Computed values

According to r2SCAN+rVV10, NiW2 [#225] has an E_form of 0.87 eV atom⁻¹. According to r²SCAN, ordered W0.25Mo0.75N [#186] has an E_form of -0.46 eV atom⁻¹. At the LDA level, Hg3SSe2 [#44] shows an E_form of -0.22 eV atom⁻¹. At the PBE+D3(BJ) level, HfMoNbS6 [#156] shows an E_form of -1.13 eV atom⁻¹. At the PW91 level, Sn5Si7 [P3m1] (remark: doubtful: it includes the strain energy of another functional's geometry) shows an E_form of 0.18 eV atom⁻¹. According to PBEsol, RuTiSn [#194] (remark: doubtful: it includes the strain energy of another functional's geometry) has an E_form of -0.38 eV atom⁻¹. At the PBE+U level, In3MnNi2O9 [#63] shows an E_form of -1.62 eV atom⁻¹. According to PBEsol, La2NiTi3O10 [I-4m2] has an E_form of -3.00 eV atom⁻¹. At the MS2 level, GeZrO3 [Amm2] (remark: doubtful: it includes the strain energy of another functional's geometry) shows an E_form of -2.46 eV atom⁻¹. At the MACE-MPA-0 (machine-learned potential) level, Sr2HfSnO6 [C2/m] shows an E_form of -2.98 eV atom⁻¹. At the SevenNet-l3i5 (machine-learned potential) level, ordered RbO3Br0.5Cl0.5 [#8] shows an E_form of -0.70 eV atom⁻¹. At the MS2 level, L10 CoPt [#123] (remark: doubtful: it includes the strain energy of another functional's geometry) shows an E_form of -0.22 eV atom⁻¹. According to r²SCAN, alpha-quartz silicon(IV) oxide (remark: doubtful: it includes the strain energy of another functional's geometry) has an E_form of -3.05 eV atom⁻¹. When it is measured, the formation enthalpy is -910.94 kJ/mol (alpha, 298 K). According to PBE, ScTaSn2 [#31] (remark: doubtful: it includes the strain energy of another functional's geometry) has an E_form of 0.01 eV atom⁻¹. At the PBE level, ordered Ta0.5Nb0.5WO4 [#6] (remark: doubtful: it includes the strain energy of another functional's geometry) shows an E_form of -2.16 eV atom⁻¹. According to PBEsol+D3, La3Al3N2O6 [#8] (remark: doubtful: it includes the strain energy of another functional's geometry) has an E_form of -2.77 eV atom⁻¹. According to PBEsol, RbH8AlN4 [#85] has an E_form of -0.59 eV atom⁻¹. According to PBEsol, CrNbS4 [Cmmm] has an E_form of -0.76 eV atom⁻¹. According to PBE, YScTa2O8 [I-4] has an E_form of -3.19 eV atom⁻¹. According to PBE+D3(BJ), Au6GaSb [Pmm2] (remark: doubtful: it includes the strain energy of another functional's geometry) has an E_form of 0.00 eV atom⁻¹. At the PBE level, LiAgCl3 [#161] shows an E_form of -0.93 eV atom⁻¹. According to PBE, Ni2AgSn [#225] has an E_form of -0.04 eV atom⁻¹. According to LDA, dicesium mercury tetrabromide [#4] (remark: doubtful: it includes the strain energy of another functional's geometry) has an E_form of -1.52 eV atom⁻¹. At the WC level, CoV2S2Se2 [#8] (remark: doubtful: it includes the strain energy of another functional's geometry) shows an E_form of -0.83 eV atom⁻¹. According to PET-OMAD-S (machine-learned potential), CdHgTe2 [P-4m2] has an E_form of -0.25 eV atom⁻¹. At the PBE level, ordered Ba0.5Sr0.5In3 [#225] shows an E_form of -0.29 eV atom⁻¹. According to LDA, YInAl2N4 [Pmm2] (remark: doubtful: it includes the strain energy of another functional's geometry) has an E_form of -1.17 eV atom⁻¹. According to PBEsol, Ru3Ga [I4/mmm] has an E_form of 0.01 eV atom⁻¹. At the PBEsol level, InGa3O6 [Cm] shows an E_form of -1.71 eV atom⁻¹. According to rSCAN, Cu2ScGaO4 [#164] has an E_form of -2.03 eV atom⁻¹. At the r2SCAN+D3(BJ) level, BiSbSeTe2 [#44] (remark: doubtful: it includes the strain energy of another functional's geometry) shows an E_form of -0.03 eV atom⁻¹. At the LDA level, In2GaAsSb2 [Pm] (remark: doubtful: it includes the strain energy of another functional's geometry) shows an E_form of -0.10 eV atom⁻¹.